First-principles data

Compound & System & Theory & Remark & O 1s binding energy shift in the initial-state approximation, relative to the O mean in the pristine film [eV] & Initial-state chemical shift of the O 1s XPS binding energy from the same atom's defect-free value [eV] \\
\hline
amorphous InGaZnO4 with a low mass density of 5.24 g cm⁻³ & O atom (bonded to 3 In and 1 Ga; 2.62 Å from the defect) at an O vacancy holding one H (charge +1; as H on metal; the missing O was bonded to 2 In and 1 Ga; nearest metals Ga at 1.8 Å, In at 2.3 Å, In at 2.4 Å, Ga at 3.3 Å and In at 3.4 Å) & r²SCAN & not checked against measurements; a learned potential made the glass; without the cell's charged background, about 0.2 eV higher per unit of positive charge; with the core hole its sign may differ & 0.70 & 0.58 \\
amorphous In-Ga-Zn oxide (In:Ga:Zn = 5:1:6) & O atom (bonded to 1 In and 3 Zn; 3.95 Å from the defect) at interstitial H (charge -1; as a hydroxyl; nearest metals Zn at 2.4 Å, Zn at 2.5 Å, Zn at 2.5 Å, Ga at 2.7 Å and In at 2.8 Å) & r²SCAN & not checked against measurements; a learned potential made the glass; it may ionize in a larger cell; metals trap two of the electrons, and in HSE06 such forms are almost never as stable as charge +1; includes a lasting rearrangement of the glass; without the cell's charged background, about 0.2 eV higher per unit of positive charge; with the core hole its sign may differ & -0.27 & -0.06 \\
a-In–Ga–Zn–O with cation ratio In:Ga:Zn = 1:3:6 & O atom (bonded to 4 Zn; 3.02 Å from the defect) at an O vacancy holding one H (charge -1; as H on metal; the missing O was bonded to 1 In, 1 Ga and 2 Zn; nearest metals Ga at 1.9 Å, Zn at 2.0 Å, Zn at 2.3 Å, In at 2.9 Å and Zn at 3.5 Å) & r²SCAN & not checked against measurements; a learned potential made the glass; it may ionize in a larger cell; metals trap two of the electrons, and in HSE06 such forms are almost never as stable as charge +1; without the cell's charged background, about 0.2 eV higher per unit of positive charge; with the core hole its sign may differ & 0.11 & 0.14 \\